## TaW4Mo (P2_1/m, No. 11)
DFT (r2SCAN) results
Ta 5d PDOS per atom integrated over occupied states: 3.9
Ta 5d-band center vs. EF (occupied states): -2.58 eV
W 5d PDOS per atom integrated over occupied states: 4.9
W 5d-band center vs. EF (occupied states): -2.93 eV
Mo 4d PDOS per atom integrated over occupied states: 5.3
Mo 4d-band center vs. EF (occupied states): -2.62 eV

## CsF4 (P21/c)
DFT (r2SCAN) results
Cs 5p PDOS per atom integrated over occupied states: 6.0
occupied Cs 5p band centre relative to the VBM: -4.09 eV
F 2p PDOS per atom integrated over occupied states: 5.2
occupied F 2p band centre relative to the VBM: -1.98 eV

## ScPt2In7 (I4/mmm)
DFT (r2SCAN) results
In 5p PDOS per atom integrated over occupied states: 2.0
In 5p-band center vs. EF (occupied states): -3.39 eV

## Tl4PbBr6 (R-3c)
r2SCAN+rVV10 results
Br 4p PDOS per atom integrated over occupied states: 5.4
occupied Br 4p band centre relative to the VBM: -1.76 eV

## Cs2PdHg2H4 (I4/mmm, No. 139)
DFT (r2SCAN) results
H 1s PDOS per atom integrated over occupied states: 1.3
occupied H 1s band centre relative to the VBM: -3.60 eV

## LaYCu2Bi4 (P4mm, No. 99)
r2SCAN+rVV10 results
La 5d PDOS per atom integrated over occupied states: 2.3
La 5d-band center vs. EF (occupied states): -2.56 eV
La 4f PDOS per atom integrated over occupied states: 0.2
La 4f-band center vs. EF (occupied states): -1.55 eV
Y 4d PDOS per atom integrated over occupied states: 2.1
Cu 3d PDOS per atom integrated over occupied states: 9.8

## Zr5Ru4In (P4/mmm, No. 123)
DFT (r2SCAN) results
In 5p PDOS per atom integrated over occupied states: 2.3
In 5p-band center vs. EF (occupied states): -2.89 eV

## FeGa2Al6 (P-62m, No. 189)
DFT (r2SCAN) results
Fe 3d PDOS per atom integrated over occupied states: 7.2
Fe 3d-band center vs. EF (occupied states): -1.88 eV
Ga 4s PDOS per atom integrated over occupied states: 1.1
Ga 4s-band center vs. EF (occupied states): -6.46 eV
Ga 4p PDOS per atom integrated over occupied states: 2.4
Ga 4p-band center vs. EF (occupied states): -3.79 eV

## Cs2ReBr5Cl (I4mm, No. 107)
r2SCAN+rVV10 results
Cs 5p PDOS per atom integrated over occupied states: 6.0
occupied Cs 5p band centre relative to the VBM: -7.08 eV
Re 5d PDOS per atom integrated over occupied states: 5.1
occupied Re 5d band centre relative to the VBM: -2.79 eV
Br 4p PDOS per atom integrated over occupied states: 5.4
occupied Br 4p band centre relative to the VBM: -2.14 eV

## La2CoCu3As4 (P-4m2, No. 115)
DFT (r2SCAN) results
La 5d PDOS per atom integrated over occupied states: 2.2
La 4f PDOS per atom integrated over occupied states: 0.2
La 4f-band center vs. EF (occupied states): -1.91 eV
Co 3d PDOS per atom integrated over occupied states: 7.9
Co 3d-band center vs. EF (occupied states): -2.07 eV
Cu 3d PDOS per atom integrated over occupied states: 9.7

## Y2CuAu3Ga4 (P-4m2, No. 115)
DFT (r2SCAN) results
Y 4d PDOS per atom integrated over occupied states: 2.0
Y 4d-band center vs. EF (occupied states): -2.41 eV
Cu 3d PDOS per atom integrated over occupied states: 9.7
Cu 3d-band center vs. EF (occupied states): -3.09 eV
Au 5d PDOS per atom integrated over occupied states: 9.5
Au 5d-band center vs. EF (occupied states): -5.51 eV

## HoSe2 (P4/nmm, No. 129)
DFT (r2SCAN) results
Ho 5d PDOS per atom integrated over occupied states: 1.9
Se 4p PDOS per atom integrated over occupied states: 4.5
Se 4p-band center vs. EF (occupied states): -3.55 eV